YRhTe (F-43m)
functional: DFT-r2SCAN
effective LO phonon energy ħω_LO: 23 meV

Sr2BiInS5 (Cmc2_1, orthorhombic)
functional: r²SCAN+rVV10 and r²SCAN
effective LO phonon energy ħω_LO: 29 meV

CuInGeSe4 (I-4, tetragonal)
functional: r²SCAN+rVV10 and r²SCAN
effective LO phonon energy ħω_LO: 23 meV

CaY2Te2Se2 (P2/m)
functional: r²SCAN+rVV10 and r²SCAN
effective LO phonon energy ħω_LO: 27 meV

alpha-bismuth monobromide
functional: r²SCAN+rVV10 and r²SCAN
effective LO phonon energy ħω_LO: 13 meV

demicheleite-(Cl) (bismuth sulfochloride)
functional: r²SCAN+rVV10 and r²SCAN
effective LO phonon energy ħω_LO: 24 meV

spinel MgSc2Se4 (Fd-3m)
functional: DFT-r2SCAN
effective LO phonon energy ħω_LO: 36 meV

Ba4As2O (I4mm, tetragonal)
functional: r²SCAN+rVV10 and r²SCAN
effective LO phonon energy ħω_LO: 21 meV

CuAu-ordered InGaP2
functional: DFT-r2SCAN
effective LO phonon energy ħω_LO: 44 meV

Sr2ZnN2 (I4/mmm)
functional: DFT-r2SCAN
effective LO phonon energy ħω_LO: 46 meV

perovskite NdRhO3 (Pnma, orthorhombic)
functional: DFT-r2SCAN
effective LO phonon energy ħω_LO: 46 meV

MgRh2Se4 (Fd-3m)
functional: DFT-r2SCAN
effective LO phonon energy ħω_LO: 31 meV

GeSi (P-6m2, hexagonal)
functional: DFT-r2SCAN
effective LO phonon energy ħω_LO: 41 meV

Ba3Hf2TiO9 (P-3m1)
functional: DFT-r2SCAN
effective LO phonon energy ħω_LO: 74 meV

PdV2O6 (C2/c, monoclinic)
functional: DFT-r2SCAN
effective LO phonon energy ħω_LO: 86 meV

AgScS2 (P-3m1, trigonal)
functional: DFT-r2SCAN
effective LO phonon energy ħω_LO: 30 meV

TeS2 (C2)
functional: r²SCAN+rVV10 and r²SCAN
effective LO phonon energy ħω_LO: 23 meV

Y4O4Se3 (Amm2, orthorhombic)
functional: DFT-r2SCAN
effective LO phonon energy ħω_LO: 35 meV

CuInGeS4 (I-4, tetragonal)
functional: DFT-r2SCAN
effective LO phonon energy ħω_LO: 32 meV

In3AlAs4 (P-43m, cubic)
functional: r²SCAN+rVV10 and r²SCAN
effective LO phonon energy ħω_LO: 30 meV

Al2Sn2S5 (Pna2_1, orthorhombic)
functional: DFT-r2SCAN
effective LO phonon energy ħω_LO: 26 meV

Bi2Ge2O7 (C2/m)
functional: DFT-r2SCAN
effective LO phonon energy ħω_LO: 53 meV

Ba2LaGaSe5 (P-1, triclinic)
functional: r²SCAN+rVV10 and r²SCAN
effective LO phonon energy ħω_LO: 21 meV

SrSnB2S6 (R-3, rhombohedral)
functional: DFT-r2SCAN
effective LO phonon energy ħω_LO: 23 meV